- orthorhombic AlB3N2P2 in Amm2, orthorhombic: GFN1-xTB (tight binding) (remark: doubtful: it relaxed to a cell whose proportions differ from the given one's by over 8%) average electron effective mass 0.35 mₑ
- rhombohedral Mg2SeTe in R3m, rhombohedral: HSE03 calculated energy gap 2.41 eV
- orthorhombic lead iron tantalum oxide (Pb2FeTaO6) in Pmm2, orthorhombic: r2SCAN+rVV10 (remark: not the ground state; doubtful: it includes the strain energy of another functional's geometry) heat of formation -2.09 eV atom⁻¹
- monoclinic Ta2CN in C2/m, monoclinic: vdW-DF-cx (remark: doubtful: it includes the strain energy of another functional's geometry) heat of formation -0.93 eV atom⁻¹
- full-Heusler LiIrGa2: DFT (LDA) D(E) averaged from about 0.2 eV below to about 0.2 eV above E_F 0.402 states/eV per atom, average electron speed at the Fermi level 7.960 10⁵ m/s
- monoclinic Sc2ZrSiO7 in Cm, monoclinic: DFT-PBE cell volume per atom 13.5 A^3/atom
- rhombohedral intermetallic Zr2FeCu3 in R-3m, rhombohedral: optB86b-vdW (remark: doubtful) cell volume per atom 14.5 A^3/atom
- tetragonal intermetallic CoNiAl2 in P4/mmm, tetragonal: DFT-PBEsol cell volume per atom 11.5 A^3/atom